DFT results

DFT (PBEsol) gives NNi8 [Fm-3m] a computed electronic band gap of 0.0 eV.
HSE06 hybrid DFT gives La4SbP2S [P2/m] a computed electronic band gap of 0.0 eV.
GW (G₀W₀@r2SCAN) gives HfMo4O16Zr [C2] a computed electronic band gap of 4.6 eV.
ωB97X predicts that HI2Lu [P6_3/mmc] (+1.6% uniaxial strain along [11-20], other dimensions held) has a computed electronic band gap of 8.1 eV.
DD-PBE0 predicts that Ag2SeSrTe [P3m1] (-1.5% biaxial strain in the (10-10) plane) has a computed electronic band gap of 1.1 eV.
HISS gives Au3CoNi3 [Imm2] a computed electronic band gap of 0.0 eV.
HSEsol predicts that mercuric sulfide [P6_3/mmc] has a computed electronic band gap of 0.3 eV. As measured, HgS (α (trigonal)) has a band gap of 2.0 eV.
v2-sregTM gives Hg2InY2 [P4/mbm] a computed electronic band gap of 0.0 eV.
optB86b-vdW predicts that Co2CuNb [I4/mmm] (on the lattice of MoCo2Cu) has a computed electronic band gap of 0.0 eV.
MS2 predicts that AlO6Pb2Ta [P4/mmm] (on the lattice of Pb2FeTaO6) has a computed electronic band gap of 1.6 eV.
GW (G₀W₀@HSE06) gives AgAlInLiS4 [I-4] (+0.75% shear strain between [001] and [100]) a computed electronic band gap of 3.6 eV.
HSE06 hybrid DFT gives SnGe2O4 [Pmc21] a computed electronic band gap of 2.3 eV.
HSE06 hybrid DFT gives Al2RuTi [F-43m] (+2.25% biaxial strain in the (111) plane) a computed electronic band gap of 0.6 eV.
HSE06 hybrid DFT predicts that KBaP [F-43m] (-2.4% biaxial strain in the (110) plane) has a computed electronic band gap of 1.8 eV.
HSE03 gives Al2CoCuRu [P4mm] (+5.4% shear strain between [001] and [100]) a computed electronic band gap of 0.0 eV.
HSE06 hybrid DFT gives brookite (titania) a computed electronic band gap of 3.8 eV. In experiments on it, the band gap is 3.2 eV (brookite, direct).